Task: estimate the DFT (r2SCAN) result for the 11 O atoms (those within 4 Å of the defect) at an O vacancy (charge +2; the missing O was bonded to 1 In and 2 Ga; nearest metals In at 2.1 Å, Ga at 2.6 Å, Ga at 2.7 Å, Ga at 2.8 Å and Zn at 3.0 Å) in amorphous InGaZnO4 (remark: not checked against measurements; a learned potential made the glass; includes a lasting rearrangement of the glass; without the cell's charged background, about 0.2 eV higher per unit of positive charge).
Answer: mean initial-state O 1s core-level shift (CLS) in binding energy vs. the same atoms without the defect -0.09 eV

Task: estimate the DFT (r2SCAN) result for the 12 O atoms (those within 4 Å of the defect) at an O vacancy (charge +2; the missing O was bonded to 3 In and 1 Ga; nearest metals Ga at 2.1 Å, In at 2.5 Å, In at 2.5 Å, In at 2.6 Å and Zn at 2.8 Å) in amorphous mixed oxide of indium, gallium and zinc in the atomic proportions 4:1:1 (remark: not checked against measurements; a learned potential made the glass; without the cell's charged background, about 0.2 eV higher per unit of positive charge).
Answer: mean initial-state O 1s core-level shift (CLS) in binding energy vs. the same atoms without the defect 0.34 eV

Task: estimate the PBEsol on HSE06 geometries result for the model's 54 O atoms bonded to three Al in the amorphous Al2O3 in a stack of amorphous Al2O3 on amorphous Si3N4 (remark: atoms' shifts narrowly missed their lab check; one small model of the interface).
Answer: mean initial-state O 1s BE shift vs. the mean line inside the a-Al<sub>2</sub>O<sub>3</sub> -0.13 eV, min ΔE<sub>B</sub>(O 1s, initial state) relative to the amorphous Al<sub>2</sub>O<sub>3</sub> interior mean -0.85 eV and highest O 1s core-level BE shift excluding final-state effects, referenced to the mean line inside the amorphous Al<sub>2</sub>O<sub>3</sub> 0.76 eV

Q: What does DFT (r2SCAN) give for the 12 O atoms (those within 4 Å of the defect) at an O vacancy (charge 0; the missing O was bonded to 4 In; nearest metals In at 2.2 Å, In at 2.2 Å, In at 2.4 Å, In at 2.4 Å and In at 3.1 Å) in amorphous mixed oxide of indium, gallium and zinc in the atomic proportions 4:2:3 (remark: not checked against measurements; a learned potential made the glass)?
A: The mean initial-state O 1s core-level shift (CLS) in binding energy vs. the same atoms without the defect is 0.06 eV.

Q: What does PBEsol on r²SCAN geometries give for the model's 8 O atoms bonded to four Al in the amorphous Al2O3 in a stack of a-Al<sub>2</sub>O<sub>3</sub> between two TiN(001) contacts (remark: atoms' shifts narrowly missed their lab check; one small model of the interface; the stack has a lower, rebuilt form; the shift's zero is unsure by a few tenths of an eV)?
A: The average initial-state O 1s core-level shift relative to the mean line in amorphous Al<sub>2</sub>O<sub>3</sub> 3 to 5.5 Å from the metal is 0.29 eV, the lowest oxygen 1s core-level binding-energy shift (initial state) from the average over the amorphous Al<sub>2</sub>O<sub>3</sub> region 3 to 5.5 Å from the metal is -0.16 eV and the highest oxygen 1s core-level binding-energy shift (initial state) from the average over the amorphous Al<sub>2</sub>O<sub>3</sub> region 3 to 5.5 Å from the metal is 0.84 eV.

Task: estimate the DFT (r2SCAN) result for the 99 O atoms in amorphous In-Ga-Zn oxide (In:Ga:Zn = 2:1:1) (defect-free, quenched sample 3) (remark: not checked against measurements; a learned potential made the glass).
Answer: initial-state O 1s BE shift vs. the overall O mean, averaged over the 7 atoms with 3 In and 1 Ga nearest neighbors 0.06 eV, initial-state O 1s BE shift vs. the overall O mean, averaged over the 8 atoms with 3 In and 1 Zn nearest neighbors 0.04 eV, mean initial-state ΔE<sub>B</sub>(O 1s) for the 9 sites with O–In coordination number 4 (zero at the mean of all O sites) 0.04 eV, initial-state O 1s BE shift vs. the overall O mean, averaged over the 6 atoms with 1 In and 2 Ga nearest neighbors -0.09 eV, mean initial-state O 1s BE shift from the all-site mean for the 3 sites with 1 In, 2 Ga and 1 Zn nearest neighbours 0.11 eV and mean initial-state O 1s BE shift from the all-site mean for the 12 sites with 1 In, 1 Ga and 1 Zn nearest neighbours -0.24 eV

Q: What does DFT (r2SCAN) give for the 17 O atoms (those within 4 Å of the defect) at an O vacancy holding one H (charge -1; as H on metal; the missing O was bonded to 2 Ga and 1 Zn; nearest metals Ga at 1.2 Å, Ga at 1.8 Å, Zn at 2.5 Å, Ga at 3.3 Å and Ga at 3.3 Å) in amorphous Ga-Zn oxide (Ga:Zn = 5:1) (remark: not checked against measurements; a learned potential made the glass; metals trap two of the electrons, and in HSE06 such forms are almost never as stable as charge +1; without the cell's charged background, about 0.2 eV higher per unit of positive charge)?
A: The mean initial-state O 1s core-level shift (CLS) in binding energy vs. the same atoms without the defect is -0.20 eV.

Q: What does PBEsol on r²SCAN geometries give for the model's 2 O atoms bonded to two Mo and one Al in the amorphous Al2O3 in a stack of amorphous Al2O3 between Mo(110) electrodes with 6.2 more O per nm² (remark: atoms' shifts narrowly missed their lab check; one small model of the interface; the stack has a lower, rebuilt form; the shift's zero is unsure by a few tenths of an eV)?
A: The average initial-state O 1s core-level shift relative to the mean line in amorphous Al<sub>2</sub>O<sub>3</sub> 3 to 5.5 Å from the metal is -0.02 eV, the lowest oxygen 1s core-level binding-energy shift (initial state) from the average over the amorphous Al<sub>2</sub>O<sub>3</sub> region 3 to 5.5 Å from the metal is -0.14 eV and the highest oxygen 1s core-level binding-energy shift (initial state) from the average over the amorphous Al<sub>2</sub>O<sub>3</sub> region 3 to 5.5 Å from the metal is 0.10 eV.